Crystal & Space group & Case & Method & Remark & Result \\
\hline
aqueous [Ge(C2H4NO2)(OH)3(H2O)] & - & distorted octahedral, singlet, ligand bound by 1 amine N and 1 carboxyl O; ligand, in any protonation state: glycinate & ωB97M-V/SMD//B3LYP-D4 with no outer waters & - & HOMO energy -10.419 eV; LUMO energy (may be a diffuse state) 0.590 eV; continuum solvation energy -177.2 kJ/mol; dipole moment 12.46 D \\
In3AlAs4 & P-43m & La on In's site, an ordered alloy & DD-RSH-CAM & - & only stable charge 0.00 e \\
non-crystalline SiO$_{2}$ with 4.1 surface OH groups per square nanometer & - & reaction O-H* + MoCl5 → O-MoCl4* + HCl at a full inhibitor layer of butanoic acid (bound by nPrCOOH + OH* → C4H7O2* + H2O; 3.4 per nm²), in-plane cell area 1.45 nm², pressure of the gas 10 Pa & transition-state theory on HSE06-D3(BJ)//r2SCAN+rVV10 & not checked against measurements; an unconfirmed saddle; one patch of a glass that a learned potential made; the slab has a lower form; with estimated vibrations & log10 of the rate constant of the reaction from the adsorbed state in s⁻¹ (400 °C) -9.1 \\
amorphous Ga-Zn-O with Ga:Zn = 1:2 & - & O atom (bonded to 1 Ga and 3 Zn; 3.19 Å from the defect) at an O vacancy holding one H (charge -1; as H on metal; the missing O was bonded to 2 Ga and 1 Zn; nearest metals Zn at 1.6 Å, Ga at 1.8 Å, Zn at 3.0 Å, Ga at 3.2 Å and Zn at 3.3 Å) & DFT-r2SCAN & not checked against measurements; a learned potential made the glass; metals trap two of the electrons, and in HSE06 such forms are almost never as stable as charge +1; without the cell's charged background, about 0.2 eV higher per unit of positive charge; with the core hole its sign may differ & initial-state O 1s binding-energy shift (relative to its element's mean in the defect-free film) 0.06 eV; initial-state O 1s binding-energy shift (relative to the same atom without the defect) -0.48 eV \\
the aqueous cleavage of the Si-O bond of Si(OH)3-OH by H2O2 (keeping its O-O bond) & - & 3 further explicit waters, etchant at 1 mol/L, associative path & PBE0-D3(BJ)/SMD//B3LYP-D4 & this method missed its lab check; in ωB97M-V/SMD it lies below a neighboring minimum, so is no barrier from that side & Gibbs energy of the first transition state relative to the separated reactants (Si-O forms and H transfer, 25 °C) 69.7 kJ/mol; Gibbs energy of the second transition state relative to the separated reactants (H transfer, 25 °C) 67.3 kJ/mol \\
free-standing 2H-MoSe$_{2}$ monolayer with an O interstitial inside the layer & - & - & DFT-HSE06 & - & most stable charge with Fermi level in mid gap 0.00 e; only stable charge 0.00 e \\
gaseous SiF3(OSiMe3) & - & name: trifluoro(trimethylsiloxy)silane & PBE0-D3(BJ)//ωB97X-D3(BJ) & not checked against measurements; the ion is at best metastable & anion vertical detachment energy 2.22 eV \\
Al$_{6}$Re & No. 63 & - & r2SCAN + defect scattering theory & not checked against measurements; this defect holds the excess only above a site fraction of about 3e-08 at 400 °C; only the initial slope, as a whole at.% may add far less; may not be converged with the cell's size & residual resistivity per at.% of excess Al (dilute limit, with Al on Re's site as the compensating defect) 148 μΩ cm \\
InP & - & vacancy–vacancy defect pair (V$_{\mathrm{P}}$–V$_{\mathrm{In}}$), charge -1, spin 1/2, about C3v symmetry, nucleus: P with 4 In at 2.53 to 2.61 Å, 2.53 Å from the atom with the most spin, mean of 6 alike & r2SCAN on HSE06 geometries & this charge is never the stable one & net spin on the atom (in its Voronoi cell) 0.020 electrons \\
Mg(0001) substrate with a pseudomorphic W coating & - & - & DFT-PBEsol & the same calculation in r2SCAN+rVV10 missed its lab check on wetting & energy per atom to add monolayer 1 from the unstrained bulk metal (negative if it wets) 3.20 eV; energy per atom to add monolayer 2 from the unstrained bulk metal -0.55 eV; energy per atom to add monolayer 3 from the unstrained bulk metal 1.12 eV; change in surface energy from the first monolayer, against the bulk metal 5.87 J/m²; binding energy per atom of the first monolayer against free atoms (positive if bound) 5.94 eV; energy per atom to bury the first monolayer under the substrate's top layer -1.13 eV \\
TiO$_{2}$:Zn,H (rutile, 1 Zn_Ti + 2 H_i in 8 f.u.) & - & lowest-energy config. found, zero-stress cell, s.g. Cm, ideal-rutile axes a ≤ b, monodomain, const. strain, 0 K & DFT (LDA) & the same calculation in r2SCAN+rVV10 missed its lab check; undoped rutile TiO2 comes out much too soft & mean static permittivity 59.2; static permittivity along a 47.1; static permittivity along b 47.7; static permittivity along c 82.9 \\
2H-WSe$_{2}$ & No. 194 & substitutional C impurity at the Se site (C$_{\mathrm{Se}}$) & DD-RSH-CAM & a further charge may be stable & highest stable charge 0.00 e; lowest stable charge -1 e \\